DFT results

## ScSbO4 (C2/c), neutral Sb vacancy, 24-atom cell
mTASK results
net spin magnetisation per cell: 5 μ_B
highest spin magnetic moment among all atomic sites: 1.227 μ_B

## Br2 Cl4 Cs2 Sn1 (I4/mmm, tetragonal), point defect Se_Br, 1 in 8
WC results
net spin magnetisation per cell: 1 μ_B
highest spin magnetic moment among all atomic sites: 0.817 μ_B

## chalcopyrite CuAlS₂, point defect Fe_Al, 1 in 8
vdW-DF results
net spin magnetisation per cell: 5 μ_B
highest spin magnetic moment among all atomic sites: 3.441 μ_B

## Mg4 N12 P6 S1 (I4̄3m, cubic), point defect Sb_Mg, 1 in 8
BLYP results
net spin magnetisation per cell: 0.999 μ_B
highest spin magnetic moment among all atomic sites: 0.313 μ_B

## K1 Nb1 O3 (Pm, monoclinic), point defect La_Nb, 1 in 6
DFT (PBEsol) results
net spin magnetisation per cell: 2 μ_B
highest spin magnetic moment among all atomic sites: 0.286 μ_B

## SrSiO3 (P-1), Cr substituting for Si (site 3 of 3), 1 in 6
r²SCAN+rVV10 results
net spin magnetisation per cell: 2 μ_B
highest spin magnetic moment among all atomic sites: 1.549 μ_B

## C1 Cr1 Mo2 N2 (P6̄m2, hexagonal), point defect S_N, 1 in 8
HISS results
net spin magnetisation per cell: 10.96 μ_B
highest spin magnetic moment among all atomic sites: 2.499 μ_B

## C₆NH₆Br₃ (P2₁/m, monoclinic), neutral point defect V_H (site 3 of 5), 32-atom cell
rev-vdW-DF2 results
net spin magnetisation per cell: 1 μ_B
highest spin magnetic moment among all atomic sites: 0.457 μ_B

## Cs2 La1 Lu1 S4 (P3̄m1, trigonal), point defect Hf_La, 1 in 4
DD-r²SCANH results
remark: doubtful
net spin magnetisation per cell: 0.500 μ_B
highest spin magnetic moment among all atomic sites: 0.075 μ_B

## Mg1 Pb3 Se2 Te2 (R3m, rhombohedral), point defect Sb_Se (next to 3 Mg and 3 Pb), 1 in 8
r²SCAN+rVV10 results
remark: doubtful: the moment doesn't fit the electron count, so bands are partly filled on this k-mesh
net spin magnetisation per cell: 0.850 μ_B
highest spin magnetic moment among all atomic sites: 0.210 μ_B

## Hf3 S2 Se8 Sn2 (P3̄m1, trigonal), neutral point defect V_Se (site 3 of 4), 45-atom cell
r²SCAN+D3(BJ) results
remark: doubtful: the moment doesn't fit the electron count, so bands are partly filled on this k-mesh
net spin magnetisation per cell: 1.38 μ_B
highest spin magnetic moment among all atomic sites: 0.224 μ_B

## O2 Si1 (P2₁2₁2₁, orthorhombic), point defect Fe_Si (site 2 of 2), 1 in 8
PBEsol+U results
net spin magnetisation per cell: 4 μ_B
highest spin magnetic moment among all atomic sites: 3.550 μ_B

## In3 N1 P2 (P3m1, trigonal), neutral point defect V_N (site 2 of 2), 36-atom cell
DFT (PBEsol) results
net spin magnetisation per cell: 0.902 μ_B
highest spin magnetic moment among all atomic sites: 0.044 μ_B

## Cl2 Mg2 Te1 (R3̄m, rhombohedral), point defect Sb_Te, 14.3% Sb
rVV10 results
remark: doubtful: the moment doesn't fit the electron count, so bands are partly filled on this k-mesh
net spin magnetisation per cell: 0.556 μ_B
highest spin magnetic moment among all atomic sites: 0.123 μ_B

## Al4 Co1 Ni3 (Cmmm, orthorhombic), point defect Zn_Al, 6.25% Zn
r2SCAN meta-GGA results
remark: doubtful
net spin magnetisation per cell: 5.684 μ_B

## cubic spinel CuRh₂O₄, point defect S_O, 1 in 16
r2SCAN meta-GGA results
net spin magnetisation per cell: 3.934 μ_B
highest spin magnetic moment among all atomic sites: 0.421 μ_B